When SiH₃SiH₂ on Co/Si-terminated CoSi(100) at an EtCp precoverage of 1.9 per nm² (cell cross-section 1.56 nm^2) is calculated with r²SCAN+rVV10//rev-vdW-DF2 (remark: the same calculation in rev-vdW-DF2 missed its lab check on clean surfaces; the slab's lower magnetic state isn't used), the E_form using SiH₄ gas and H₂ gas as references is -2.79 eV.
We ran DFT-r2SCAN on near-interface oxygen vacancy in a-HfO₂/a-Al₂O₃ (4.1 Å from interface 1 in a-Al₂O₃, coordinated by 3 Al, E_F at the a-HfO₂ VBM, chemical potential referenced to O₂ molecules) (remark: one site in one model; not checked against measurements) and found that its defect formation energy E_f for q = 0 is 6.96 eV.
When Ru(cyclo[CH₂CHCHCHCHCH]) adsorbed on Al/Ru-terminated RuAl(110) is calculated with r²SCAN+rVV10//rev-vdW-DF2 (remark: the same calculation in rev-vdW-DF2 missed its lab check; an adsorbate's ring lies on the surface, and has nearly left its metal; the slab's lower magnetic state isn't used), the ΔE_f (vs. Ru(s), CH₄(g), H₂(g)) is 6.39 eV.
We ran DFT-r2SCAN on interstitial Si near the interface of HfO2/SiO2 on Si(001) (2.6 Å into the amorphous SiO2 from interface 1, the upper (001) face of Si against SiO2, bonded to 2 O at charge +2, bonded to 1 O + 2 Si at charge -2, Fermi level at the VBM of Si, against Si) (remark: one site in one model; includes a wider rearrangement of the stack; the defect moves or rebonds away from this site; not converged with the cell's size; not checked against measurements) and found that its defect formation energy E_f for q = -2 is 3.84 eV.
When Zn substituting for Al near the a-Al₂O₃/a-InGaZnO₄ interface (1.3 Å into the amorphous Al2O3 from interface 2, at a site bonded to 4 O, Fermi level at the VBM of amorphous InGaZnO4, against hcp Zn and fcc Al) is calculated with HISS (remark: one site in one model; a hybrid's energy for a metal is a doubtful reference; not checked against measurements), the defect formation energy E_f for q = 0 is 6.47 eV and the defect formation energy E_f for q = -1 is 7.99 eV.
When CH₂CHC adsorbed on the Pt(111) surface is calculated with r²SCAN+rVV10//rev-vdW-DF2 (remark: the same calculation in rev-vdW-DF2 missed its lab check), the E_form using CH₄ gas and H₂ gas as references is 2.64 eV.
When interstitial H near the interfaces of the Si(001)/SiO₂/ZrO₂ stack (0.7 Å into the amorphous SiO2 from interface 2, the first interface of SiO2 with ZrO2, bonded to 1 O at charge +1, bonded to 1 Zr at charge -1, Fermi level at the VBM of Si, against H2 molecules) is calculated with DFT-HSE06 (remark: one site in one model; not checked against measurements), the defect formation energy E_f for q = +1 is -0.50 eV.
When CH* on ScSi(010) (Sc/Si termination, cell with c < a < b) is calculated with optB88-vdW//rev-vdW-DF2 (remark: the same calculation in rev-vdW-DF2 missed its lab check), the E_form using CH₄ gas and H₂ gas as references is 1.29 eV.
When atomic H adsorbed on Ru(0001) precovered with 1.3 hfac per nm² (1.59 nm² cell, hfac: hexafluoroacetylacetonate) is calculated with optB88-vdW//rev-vdW-DF2 (remark: the same calculation in rev-vdW-DF2 missed its lab check on clean surfaces), the ΔE_form, H₂(g) reference is -0.55 eV.
We ran r²SCAN+rVV10 on a W vacancy near the amorphous HfO₂/monolayer WSe₂ interface (3.2 Å into the monolayer WSe2 from interface 1, at a site bonded to 6 Se, Fermi level at the VBM of monolayer WSe2, against bcc W) (remark: one site in one model; the defect moves or rebonds away from this site; not checked against measurements) and found that its defect formation energy E_f for q = +2 is 4.51 eV.
We ran r²SCAN+rVV10//rev-vdW-DF2 on SiH₃SiH₂ on Si-terminated C54 TiSi₂(111) with 5.9 preadsorbed I atoms per nm² (cell cross-section 1.36 nm^2) (remark: the same calculation in rev-vdW-DF2 missed its lab check on clean surfaces; the layer rearranges into a higher form than its reference, and a lower one may exist; the layer has a lower arrangement that the search missed) and found that its E_form using SiH₄ gas and H₂ gas as references is -0.20 eV and its coverage-induced change in adsorption energy from the clean surface (positive if weaker) is 0.33 eV.
When AlHCp adsorbed on Al/Cu-terminated η2-CuAl(001) (axes b < c < a) is calculated with RPBE//rev-vdW-DF2 (remark: the same calculation in rev-vdW-DF2 missed its lab check), the ΔE_f (vs. Al(s), CH₄(g), H₂(g)) is 6.19 eV.
We ran rev-vdW-DF2 on Hf(CH3OH)(MeCp)2(NH2) adsorbed on Hf/N-terminated HfN(100) (remark: this method missed its lab check; some starts fell apart, so it may be short-lived) and found that its formation energy relative to Hf(s), CH₄(g), H₂O(g), NH₃(g) and H₂(g) is 8.98 eV.
When Ti* on Al-terminated Al₃Ti(110) with Al(CH₃)* preadsorbed at a coverage of 5.7 nm⁻² (cell cross-section 1.4 nm^2) is calculated with rev-vdW-DF2 (remark: this method missed its lab check on clean surfaces; the layer rearranges into a lower form than its reference; the search may have missed a lower arrangement of the layer), the formation energy with respect to Ti(s) is -0.20 eV and the coverage-induced change in adsorption energy from the clean surface (positive if weaker) is -1.00 eV.
We ran HISS on substitutional Cl on the O site in amorphous In-Ga-O (In:Ga = 3:1) (site: O, original bonds: In 2.15/2.16/2.17/2.21 Å, Fermi level: CBM, reference states: ½Cl₂ and ½O₂) (remark: a learned potential made the glass; not checked against measurements; one site in one model; includes a lasting rearrangement of the glass) and found that its E^f (q = +1) is 2.25 eV.
We ran r²SCAN+rVV10//rev-vdW-DF2 on N(CH₃)₂-precovered (3.9 nm⁻²), Si-terminated TaSi₂(10-12) with adsorbed SiH₃SiH₂ (cell cross-section 1.53 nm^2) (remark: the same calculation in rev-vdW-DF2 missed its lab check on clean surfaces; the surface itself rearranges; an adsorbed state may be short-lived) and found that its E_form using SiH₄ gas and H₂ gas as references is -1.02 eV and its coverage-induced change in adsorption energy from the clean surface (positive if weaker) is 0.55 eV.
When CH2OH adsorbed on Rh(111) precovered with 11.9 O per nm² (1.01 nm² cell) is calculated with optB88-vdW//rev-vdW-DF2 (remark: the same calculation in rev-vdW-DF2 missed its lab check on clean surfaces; the layer rearranges into a higher form than its reference, and a lower one may exist), the reaction energy to form it from the gases CH₄, H₂O and H₂ is 1.20 eV and the coverage-induced change in adsorption energy from the clean surface (positive if weaker) is 0.33 eV.
When an interstitial O₂ molecule in amorphous In-Ga-Zn oxide (In:Ga:Zn = 5:1:3) (at a site beside a void where it rests at charge 0 as a triplet O2 molecule, with O bonded to Zn at 2.18 Å, Zn at 2.28 Å, and O bonded to In at 2.60 Å, Fermi level at the conduction band minimum, against O2 gas) is calculated with DFT-HSE06 (remark: a learned potential made the glass; not checked against measurements, and a related check on crystals missed; without dispersion; one site in one model), the E^f (q = -1) is 0.49 eV and the E^f (q = -2) is 0.29 eV.
We ran DFT-HSE06 on an N vacancy near the interface of SiO₂ on polar Al₀.₂₅Ga₀.₇₅N surfaces (3.9 Å into the Al0.25Ga0.75N from interface 1, the metal face, (0001), of Al0.25Ga0.75N against SiO2, at a site bonded to 2 Al + 2 Ga, Fermi level at the VBM of Al0.25Ga0.75N, against N2 molecules) (remark: one site in one model; includes a wider rearrangement of the stack; not checked against measurements) and found that its defect formation energy E_f for q = +2 is 1.01 eV, its defect formation energy E_f for q = +1 is 1.57 eV and its defect formation energy E_f for q = 0 is 4.82 eV.
When a Ga vacancy near the interface of HfO2 on GaN(0001) (6.1 Å into the GaN from interface 1, the Ga face, (0001), of GaN against HfO2, at a site bonded to 4 N, Fermi level at the VBM of GaN, against α-Ga) is calculated with DFT-HSE06 (remark: one site in one model; the defect moves or rebonds away from this site; a hybrid's energy for a metal is a doubtful reference; not checked against measurements), the defect formation energy E_f for q = +3 is 4.58 eV and the defect formation energy E_f for q = +2 is 5.81 eV.
When C at an interstitial site near the interface between (0001)-oriented 4H-SiC and its Al₂O₃ overlayer (1.0 Å into the amorphous Al2O3 from interface 1, the Si face, (0001), of 4H-SiC against Al2O3, bonded to 1 O + 1 Si at charge +2, bonded to 1 Al + 1 H + 1 O + 1 Si at charge -2, Fermi level at the VBM of 4H-SiC, against graphite) is calculated with DFT-HSE06 (remark: one site in one model; includes a wider rearrangement of the stack; the defect moves or rebonds away from this site; not checked against measurements), the defect formation energy E_f for q = -1 is 6.28 eV.
When adsorbed NH₂ on Si-terminated Mo₅Si₃(110) is calculated with r²SCAN+rVV10//rev-vdW-DF2 (remark: the same calculation in rev-vdW-DF2 missed its lab check), the E_form using NH₃ gas and H₂ gas as references is -1.29 eV.
We ran DFT-HSE06 on Si on C's site near the interface of SiO2 on 4H-SiC(1-100) (1.0 Å into the 4H-SiC from interface 2, at a site bonded to 4 Si, Fermi level at the VBM of 4H-SiC, against Si and graphite) (remark: one site in one model; its rebonding leaves an atom further out short of a bond; not checked against measurements) and found that its defect formation energy E_f for q = +2 is 3.45 eV.
When atomic H adsorbed on Ru/Si-terminated CsCl-type RuSi(110) precovered with 2.1 tmm per nm² (0.97 nm² cell, tmm: trimethylenemethane) is calculated with RPBE//rev-vdW-DF2 (remark: the same calculation in rev-vdW-DF2 missed its lab check on clean surfaces), the ΔE_form, H₂(g) reference is -0.16 eV and the coverage-induced change in adsorption energy from the clean surface (positive if weaker) is -0.07 eV.